Calculated properties

Crystal  Space group  Method  Reflectance at a wavelength of 450 nm [%]  Reflectance at a wavelength of 550 nm [%]  Reflectance at a wavelength of 633 nm [%]  Reflectance at a wavelength of 650 nm [%]
Cu5S7Si2  Cc  r²SCAN  27  20  20  19
ScZr2Sn  P4/mmm  r²SCAN  49  48  55  57
Al2GeLaPt  I4mm  r²SCAN  51  53  53  53
Nb2AuN  Cmcm  r²SCAN  53  58  59  59
CuLaSi  Immm  r²SCAN  43  47  43  43
In4LaMgO8  R3m  r²SCAN  7  6  4  5
AuGe2Hf  P4/nmm  r²SCAN  58  56  60  61
Cu2PdRhSc4  R-3m  r²SCAN  26  36  50  53
ScNiRu2B  P4/mmm  r²SCAN  52  52  53  53
BRh6Ta2  Fm-3m  r²SCAN  60  58  51  50
EuNpP2  R-3m  r²SCAN  34  31  34  35
Cr3SiTi2  R-3m  r²SCAN  55  62  61  62
AsCa2PRh2  Pmc21  r²SCAN  50  49  43  43
CuPtW  P4/nmm  r²SCAN  60  63  65  65
BBa2GaPd6  R-3m  r²SCAN  49  52  51  49
NiPtGa2  C2/m  r²SCAN  45  50  54  55
ordered Ba0.5Ca0.5Si2  Pbam  r²SCAN  41  45  45  46
AlCa6Cu2  Immm  r²SCAN  55  64  65  65
Pd3Cu5  Cmmm  r²SCAN  55  61  64  65
AuCa4Cu  C2/c  r²SCAN  59  68  67  68
Sc3RhCu2  P-3m1  r²SCAN  31  40  47  50
Cu3P  P63cm  r²SCAN  53  52  49  49
Fe5Co  P-3m1  r²SCAN  50  54  57  57
CuMn2O6  P-31m  r²SCAN+U+rVV10  25  27  25  25